{"formula": "GaN(0001), with NH2 on three in four of the top Ga atoms and NH3 on the rest, after replacing 5.7 NH2 per nm² by Cl", "case": "1.05 nm² cell", "xc": "HSE06//r2SCAN+rVV10", "remark": "the polar slab has an unscreened field", "valence band maximum of the slab's upper half relative to vacuum [eV]": -6.60, "lowest unoccupied state in the upper half of the slab, referenced to the vacuum level [eV]": -2.90}